DFT results

According to r2SCAN, Cu2GaHf2InPd2 [P-4m2] has an interband ε2 (3 eV) of 9.8 and an interband ε2 (5 eV) of 13.

According to r2SCAN, Li2Pt3Sb2 [R3m] has an interband ε2 (0.5 eV) of 71, an interband ε2 (0.75 eV) of 51, an interband ε2 (1 eV) of 32, an interband ε2 (1.25 eV) of 25, an interband ε2 (1.5 eV) of 22 and an interband ε2 (2 eV) of 11.

At the r2SCAN level, PtTiZn2 [P2_1/m] shows an interband ε2 (0.5 eV) of 60, an interband ε2 (0.75 eV) of 62, an interband ε2 (1 eV) of 39, an interband ε2 (1.25 eV) of 30, an interband ε2 (1.5 eV) of 27 and an interband ε2 (2 eV) of 22.

According to r2SCAN, Cu2K2MgSe4 [C2/m] has an interband ε2 (3 eV) of 1.0 and an interband ε2 (5 eV) of 4.3.

According to r2SCAN, FeIrMn2 [I-4m2] has an interband ε2 (3 eV) of 22 and an interband ε2 (5 eV) of 8.3.

According to r2SCAN, Mn2NiZn [P4mm] has an interband ε2 (3 eV) of 19 and an interband ε2 (5 eV) of 6.4.

At the r2SCAN level, AlAu4Cu3 [I4/mmm] shows an interband ε2 (3 eV) of 9.1 and an interband ε2 (5 eV) of 4.8.

At the r2SCAN level, AlMnRu2 [P4/mmm] shows an interband ε2 (0.5 eV) of 53, an interband ε2 (0.75 eV) of 42, an interband ε2 (1 eV) of 31, an interband ε2 (1.25 eV) of 32, an interband ε2 (1.5 eV) of 30 and an interband ε2 (2 eV) of 19.

According to r2SCAN, Al4Ru5Sn [P4/mmm] has an interband ε2 (3 eV) of 11 and an interband ε2 (5 eV) of 5.5.

According to r2SCAN, Ta5Ni4As4 [I4/m] has an interband ε2 (3 eV) of 16 and an interband ε2 (5 eV) of 11.

According to r2SCAN, LaRh2Zn2 [I4/mmm] has an interband ε2 (3 eV) of 13 and an interband ε2 (5 eV) of 7.5.

According to r2SCAN, CrGaO8Pt2 [Cmmm] has an interband ε2 (0.5 eV) of 16, an interband ε2 (0.75 eV) of 14, an interband ε2 (1 eV) of 4.3, an interband ε2 (1.25 eV) of 2.7, an interband ε2 (1.5 eV) of 2.7 and an interband ε2 (2 eV) of 2.5.